{"formula": "monoclinic Li₄SO₃H₄", "sg": "Pm", "xc": "DFT-r2SCAN", "formation energy [eV atom⁻¹]": -1.4}
{"formula": "monoclinic ordered BaScAuTe₀.₅Se₂.₅", "sg": "Pm", "xc": "DFT-r2SCAN", "formation energy [eV atom⁻¹]": -1.5}
{"formula": "trigonal Ge₅Si", "sg": "P31m", "xc": "DFT-PBEsol", "formation energy [eV atom⁻¹]": 0.0}
{"formula": "tetragonal ordered Hf₀.₅Zr₀.₅O₂", "sg": "I4₁md", "xc": "DFT-r2SCAN", "formation energy [eV atom⁻¹]": -3.7}
{"formula": "orthorhombic SnInCuSe₄", "sg": "Imma", "xc": "DFT-r2SCAN", "formation energy [eV atom⁻¹]": -0.5}
{"formula": "triclinic Ca₄GeTe₃S₂", "sg": "P1", "xc": "DFT-PBEsol", "formation energy [eV atom⁻¹]": -1.5}
{"formula": "tetragonal ordered Hf₀.₂Zr₀.₂Ti₀.₆N", "sg": "I4mm", "xc": "DFT-PBEsol", "formation energy [eV atom⁻¹]": -1.9}
{"formula": "hexagonal AlNiSc", "sg": "P6̄2m", "xc": "DFT-PBEsol", "formation energy [eV atom⁻¹]": -0.6}
{"formula": "monoclinic ordered KTe₀.₅S₁.₅", "sg": "P2₁/c", "xc": "DFT (LDA)", "remark": "doubtful: it includes the strain energy of another functional's geometry", "formation energy [eV atom⁻¹]": -0.8}
{"formula": "orthorhombic AlY₄Se₂", "sg": "Cmcm", "xc": "DFT-PBEsol", "formation energy [eV atom⁻¹]": -1.2}
{"formula": "rhombohedral Tl₂LaRbBr₆", "sg": "R3", "xc": "SCAN+rVV10", "remark": "doubtful: it includes the strain energy of another functional's geometry", "formation energy [eV atom⁻¹]": -1.8}
{"formula": "Zr5In", "sg": "Cmmm", "xc": "N12", "remark": "doubtful: it includes the strain energy of another functional's geometry", "formation energy [eV atom⁻¹]": -0.2}